First-principles data

α-cristobalite SiO2(101) slab bearing 4.9 single silanols (≡Si-OH) per square nanometer of surface, band of the antisymmetric N-C stretch of CH3 bonded to N (mixed with the rock of CH3 bonded to N; the higher in wavenumber of 2 such; one mode per cell) at the reacting site after the step O-SiMe3* + ZrCp(NMe2)3 → O-Zr(C5H5)(NMe2)2* + SiMe3(NMe2) (earlier: SiMe3(NMe2) binds at O-H and loses NMe2 as HNMe2), simulation cell of 1.6 nm² | r2SCAN+rVV10 (remark: such values missed their lab check in r2SCAN+rVV10; the product may have lower forms) | harmonic wavenumber: 1181 cm-1
clean Mo(110) surface, band of the symmetric Mo-F stretch of F bonded to three Mo (one mode per cell) at the reacting site before the step WF5* → WF4* + F* (earlier: WF6 dissociates at its bond to F), simulation cell of 1.1 nm² | PBEsol (remark: such values missed their lab check in r2SCAN+rVV10) | harmonic wavenumber: 405 cm-1
clean Ru(0001) surface, band of the in-plane vibration of H bonded to three Ru (the lower in wavenumber of 2 such; 3 modes per cell) at the reacting site after the step SiH3* → SiH2* + H* (earlier: SiH4 dissociates at its bond to H), simulation cell of 1.0 nm² | rev-vdW-DF2 (remark: such values missed their lab check in r2SCAN+rVV10; other bonds also changed, which the equation doesn't show; the product may have lower forms) | harmonic wavenumber (intensity-weighted mean): 663 cm-1
amorphous InGaZnO4 surface model (OH coverage = 6.9 nm⁻²), band of the O-H stretch of hydrogen-bonded OH bonded to two Zn (one mode per cell) at the reacting site before the step O-AlCl2* + H2O → O-AlCl(OH)* + HCl (earlier: AlCl3 monomer binds at O-H and loses Cl as HCl), simulation cell of 1.2 nm² | rev-vdW-DF2 (remark: such values missed their lab check in r2SCAN+rVV10; one small patch, and a learned potential made the glass) | harmonic wavenumber: 3457 cm-1
theta-alumina, H interstitial defect (H_i), charge +1, Cs symmetry, local vibrational mode: the highest of 2, mainly a stretch of O-H | RPBE at r2SCAN's lattice | harmonic wavenumber: 3483 cm-1
bare Rh(111), band of the antisymmetric C-H stretch of CH3 bonded to Al (2 modes per cell) at the reacting site after the step AlMe3 → AlMe2* + Me*, 1.0 nm² cell | rev-vdW-DF2 (remark: such values missed their lab check in r2SCAN+rVV10; the product may have lower forms) | harmonic wavenumber (intensity-weighted mean): 3014 cm-1
wurtzite gallium nitride, Sn substituting for Ga adjacent to a F interstitial defect (Sn_Ga–F_i), charge +1, C1 symmetry, local vibrational mode: the 3rd highest of 3, mainly a stretch of Ga-F, in a phonon gap | RPBE at r2SCAN's lattice (remark: its lab check passed, but had no case like this) | harmonic wavenumber: 422 cm-1
otherwise H-terminated Si(001)-2×1, band of the antisymmetric deformation of SiH3 bonded to Si (2 modes per cell) at the reacting site after the step SiH3Cl(g) → SiH3* + Cl* (at the two atoms of one dimer (bare Si and bare Si)), simulation cell of 2.4 nm² | r2SCAN+rVV10 (remark: the product may have lower forms) | harmonic wavenumber (intensity-weighted mean): 936 cm-1 | harmonic wavenumber with D in place of H: 670 cm-1
amorphous HfO2 with 6.7 OH per nm², band of the bend of OH bonded to two Hf (mixed with the Hf-O stretch of OH bonded to two Hf; symmetric Hf-O stretch of OH bonded to two Hf; the 6th highest in wavenumber of 7 such; one mode per cell) at the reacting site after the step O-HfCl3* + H2O → O-HfCl2(OH)* + HCl (earlier: HfCl4 binds at O-H and loses Cl as HCl), 1.2 nm² cell | PBEsol (remark: such values missed their lab check in r2SCAN+rVV10; one small patch, and a learned potential made the glass; the product may have lower forms) | harmonic wavenumber: 606 cm-1
β-Si3N4(0001) functionalized with NH2 at 6.0/nm² and NH at 6.0/nm², band of the skeletal bend at CH bonded to two C (the 2nd highest in wavenumber of 3 such; one mode per cell) at the reacting site after the step N-H* + SiPh(OMe)3 → N-SiPh(OMe)2* + MeOH, simulation cell of 1.5 nm² | PBEsol (remark: such values missed their lab check in r2SCAN+rVV10; the product may have lower forms) | harmonic wavenumber: 608 cm-1
magnesium oxide (space group Fm-3m), Na substituting for Mg adjacent to a H interstitial defect (Na_Mg–H_i), charge 0, Cs symmetry, local vibrational mode: the highest of 3, mainly a stretch of O-H | PBEsol at r2SCAN's lattice | harmonic wavenumber: 3394 cm-1
A-lanthanum oxide, missing La atom adjacent to a H interstitial defect (v_La–H_i), charge -2, C1 but nearly Cs symmetry, local vibrational mode: the 2nd highest of 3, a bend or wag of H across its bond to O | RPBE at r2SCAN's lattice | harmonic wavenumber: 626 cm-1